First-principles data

rev-vdW-DF2//r2SCAN+rVV10 gives the removal of one surface atom as SiF4(g) on F/NH-terminated β-Si3N4(0001) (6.0 F/nm², 6.0 NH/nm²) after adsorption of 4.0 HF/nm² (1.50 nm² supercell) (remark: not checked against measurements; a rebuilt layer, which a real surface needn't reach; an upper bound) a removal energy at the easiest site found, with any ligands taken from the surface of 2.04 eV.
RPBE//r2SCAN+rVV10 gives the removal of one surface atom as Cu(g) on initially bare Cu(100), after adsorbing 15.8 Br per nm² (1.01 nm² cell) (remark: not checked against measurements; a rebuilt layer, which a real surface needn't reach; an upper bound) a removal energy at the easiest site found, with any ligands taken from the surface of 2.87 eV.
r2SCAN+rVV10 gives the removal of one surface atom as SiH4(g) on silicon (110) surface, fully hydrogen-terminated with one H per top Si atom, after adsorbing 6.4 H per nm² (1.25 nm² supercell) (remark: not checked against measurements; a rebuilt layer, which a real surface needn't reach; an upper bound) a removal energy at the easiest site found, with any ligands taken from the surface of 2.13 eV.
r2SCAN+rVV10 predicts that the removal of one surface atom as SF4(g) on monolayer MoS2, after replacing 8.6 S per nm² by F (1.40 nm² cell) (remark: not checked against measurements; a rebuilt layer, which a real surface needn't reach; an upper bound) has a removal energy at the easiest site found, with any ligands taken from the surface of 15.12 eV.
HSE06//r2SCAN+rVV10 gives the removal of one surface atom as GaCl3(g) on initially unpassivated GaAs(110) with chlorine adsorbed to an areal density of 4.4 atoms/nm² (1.35 nm² supercell) (remark: not checked against measurements; a rebuilt layer, which a real surface needn't reach; an upper bound) a removal energy at the easiest site found, with any ligands taken from the surface of 2.63 eV.
rev-vdW-DF2//r2SCAN+rVV10 gives the removal of one surface atom as AlCl3(g) on hydroxylated α-Al2O3(0001) with 15.3 × 10¹⁴ bridging OH cm⁻², after replacing 5.1 × 10¹⁴ OH cm⁻² by Cl (1.37 nm² supercell) (remark: not checked against measurements; a rebuilt layer, which a real surface needn't reach; an upper bound) a removal energy at the easiest site found, with any ligands taken from the surface of 2.54 eV.
HSE06//r2SCAN+rVV10 predicts that the removal of one surface atom as CH(g) on originally adsorbate-free diamond(100) with rows of non-buckled dimers in 2×1 order, with 2.0 H nm⁻² added by adsorption (1.01 nm² supercell) (remark: not checked against measurements; an upper bound; r2SCAN+rVV10's magnetism here may be an artefact) has a removal energy at the easiest site found, with any ligands taken from the surface of 10.54 eV.
r2SCAN+rVV10 gives the removal of one surface atom as PtCl2(g) on initially bare Pt(110), after adsorbing 13.8 Cl per nm² (0.87 nm² cell) (remark: not checked against measurements; a rebuilt layer, which a real surface needn't reach; an upper bound; its electronic state is in doubt) a removal energy at the easiest site found, with any ligands taken from the surface of 3.79 eV.
rev-vdW-DF2//r2SCAN+rVV10 gives the removal of one surface atom as NF3(g) on initially unpassivated TiN(100) with fluorine adsorbed to an areal density of 22.4 atoms/nm² (0.71 nm² supercell) (remark: not checked against measurements; a rebuilt layer, which a real surface needn't reach; an upper bound; the slab may be too thin) a removal energy at the easiest site found, with any ligands taken from the surface of 11.74 eV.
rev-vdW-DF2//r2SCAN+rVV10 predicts that the removal of one surface atom as SiF(g) on Si0.5Ge0.5(100)(2×1) with one H per dimer atom, after H-to-F exchange of 3.3 H/nm² (1.23 nm² supercell) (remark: not checked against measurements; an upper bound; one random arrangement of the alloy) has a removal energy at the easiest site found, with any ligands taken from the surface of 5.04 eV.
RPBE//r2SCAN+rVV10 gives the removal of one surface atom as H2O(g) on fluorinated monoclinic-phase ZrO2(001), 7.5 bridging F per nm², after adsorbing 7.5 HF per nm² (1.07 nm² supercell) (remark: not checked against measurements; a rebuilt layer, which a real surface needn't reach; an upper bound) a removal energy at the easiest site found, with any ligands taken from the surface of 0.30 eV.
RPBE//r2SCAN+rVV10 predicts that the removal of one surface atom as Mo(g) on initially unpassivated molybdenum (110) surface with chlorine adsorbed to an areal density of 4.8 atoms/nm² (0.84 nm² supercell) (remark: not checked against measurements; an upper bound) has a removal energy at the easiest site found, with any ligands taken from the surface of 6.37 eV.
rev-vdW-DF2//r2SCAN+rVV10 gives the removal of one surface atom as H2O(g) on initially clean m-HfO2(-111) with an adsorbed HBr density of 5.3 × 10¹⁴ cm⁻² (1.31 nm² supercell) (remark: not checked against measurements; a rebuilt layer, which a real surface needn't reach; an upper bound) a removal energy at the easiest site found, with any ligands taken from the surface of 1.21 eV.
RPBE//r2SCAN+rVV10 predicts that the removal of one surface atom as Ru(g) on bare Ru(0001) (0.76 nm² cell) (remark: not checked against measurements; an upper bound) has a removal energy at the easiest site found, with any ligands taken from the surface of 7.40 eV.
r2SCAN+rVV10 predicts that the removal of one surface atom as PdCl2(g) on initially unpassivated palladium (110) surface with chlorine adsorbed to an areal density of 14.0 atoms/nm² (0.86 nm² supercell) (remark: not checked against measurements; a rebuilt layer, which a real surface needn't reach; an upper bound; its electronic state is in doubt; r2SCAN+rVV10's magnetism here may be an artefact) has a removal energy at the easiest site found, with any ligands taken from the surface of 3.96 eV.
RPBE//r2SCAN+rVV10 predicts that the removal of one surface atom as TiF4(g) on initially bare rutile TiO2(110), after replacing 5.2 O per nm² by 2 F each (1.15 nm² cell) (remark: not checked against measurements; an upper bound; sensitive to the slab's thickness) has a removal energy at the easiest site found, with any ligands taken from the surface of 0.69 eV.
HSE06//r2SCAN+rVV10 predicts that the removal of one surface atom as H2O(g) on initially clean α-MoO3(010) surface after adsorption of 3.1 HF molecules per nm² (1.29 nm² supercell) (remark: not checked against measurements; an upper bound; the slab may be too thin) has a removal energy at the easiest site found, with any ligands taken from the surface of 1.06 eV.
rev-vdW-DF2//r2SCAN+rVV10 predicts that the removal of one surface atom as AlF(g) on initially unpassivated aluminum (111) surface with fluorine adsorbed to an areal density of 21.8 atoms/nm² (0.83 nm² supercell) (remark: not checked against measurements; a rebuilt layer, which a real surface needn't reach; an upper bound) has a removal energy at the easiest site found, with any ligands taken from the surface of 2.92 eV.
rev-vdW-DF2//r2SCAN+rVV10 predicts that the removal of one surface atom as ZnBr2(g) on initially bare wurtzite ZnO(10-10) with 0.7 × 10¹⁴ O cm⁻² each replaced by 2 Br (1.34 nm² supercell) (remark: not checked against measurements; an upper bound) has a removal energy at the easiest site found, with any ligands taken from the surface of 3.08 eV.
r2SCAN+rVV10 gives the removal of one surface atom as H2O(g) on surface-fluorinated bixbyite In2O3(111) (3.4 × 10¹⁴ bridging F/cm²) after HF uptake of 4.5 × 10¹⁴ cm⁻² (1.78 nm² supercell) (remark: not checked against measurements; a rebuilt layer, which a real surface needn't reach; an upper bound) a removal energy at the easiest site found, with any ligands taken from the surface of 1.27 eV.
HSE06//r2SCAN+rVV10 gives the removal of one surface atom as GeH(g) on Ge(100)-p(2×2) + 1.6 H/nm², adsorbed on the bare buckled-dimer surface (1.28 nm² supercell) (remark: not checked against measurements; an upper bound) a removal energy at the easiest site found, with any ligands taken from the surface of 5.18 eV.
rev-vdW-DF2//r2SCAN+rVV10 predicts that the removal of one surface atom as AuBr2(g) on initially unpassivated gold (100) surface with bromine adsorbed to an areal density of 8.9 atoms/nm² (1.34 nm² supercell) (remark: not checked against measurements; a rebuilt layer, which a real surface needn't reach; an upper bound) has a removal energy at the easiest site found, with any ligands taken from the surface of 1.64 eV.
r2SCAN+rVV10 gives the removal of one surface atom as H2O(g) on amorphous SiO2 with OH (rearranged, 0.7 HF adsorbed per nm²) (1.45 nm² supercell) (remark: not checked against measurements; a rebuilt layer, which a real surface needn't reach; an upper bound; one patch of a glass that a learned potential made) a removal energy at the easiest site found, with any ligands taken from the surface of 0.99 eV.
rev-vdW-DF2//r2SCAN+rVV10 predicts that the removal of one surface atom as ZnCl2(g) on initially bare amorphous InGaZnO4, after replacing 3.4 O per nm² by 2 Cl each (1.16 nm² cell) (remark: not checked against measurements; a rebuilt layer, which a real surface needn't reach; an upper bound; one patch of a glass that a learned potential made) has a removal energy at the easiest site found, with any ligands taken from the surface of 2.16 eV.